Pb$_2$Si [No. 156]; PET-MAD-S 1.6 (machine-learned potential); lowest optical phonon frequency at Γ (imaginary shown as negative) 17.23 cm^-1
ZrTaAg [No. 129]; TM; E$_{form}$ 0.0 eV atom⁻¹
TiNbAu [P-3m1]; PET-OMAD-S (machine-learned potential); E$_{form}$ -0.2 eV atom⁻¹
ordered Mg$_{0.25}$Cd$_{0.25}$Hg$_{0.5}$Te [No. 8]; DFT-LDA (remark: doubtful: the gap is so narrow that the bands may be crossed or inverted); theoretical smallest direct gap 0.112 eV
NaSe [C2/m]; B1WC; theoretical smallest direct gap 1.790 eV
HfSnO4 [C2/c], +0.75% biaxial strain in the (100) plane; DFT (r2SCAN); lowest optical phonon frequency at Γ (imaginary shown as negative) 107.4 cm^-1; average electronic part of the relative permittivity 4.540; direction-averaged n(0) 2.131
LiInSSe [No. 24], -3% axial strain in the [100] direction; hybrid DFT (HSE06); theoretical bandgap energy 2.8 eV
NaTl$_3$Br$_4$ [No. 65], +1% axial strain in the [010] direction; DFT (r2SCAN) (remark: without LO-TO splitting); highest-frequency Γ mode without LO–TO splitting 115 cm^-1